intermetallic AuAgZn2 in No. 225, +0.8% biaxial strain in the (001) plane by DFT (PBEsol) -> D_calc 11.94 g cm⁻³, avg. NN distance rNN 2.700 Å, shortest bond length from Au to its first coordination sphere 2.700 Å, maximum first-shell bond length around gold 2.700 Å, lattice strain perpendicular to the (001) planes -1.847 %
tungsten platinum sulfide WPt2S6, two-dimensional structure by RPBE -> calculated bandgap 0.00 eV
lithium silver chloride Li5AgCl6 in No. 12 by DFT-LDA -> length of lattice vector a 18.63 Å, b-axis lattice constant 3.563 Å, lattice parameter c 6.204 Å, D_calc 3.037 g cm⁻³, avg. NN distance rNN 2.499 Å, ∠(a, c) of the conventional cell 109.3 deg
BaSrZr2O6 in Fm-3m by DFT (PBE) (remark: doubtful) -> orientationally averaged effective hole mass (harmonic average) 1.218 m_0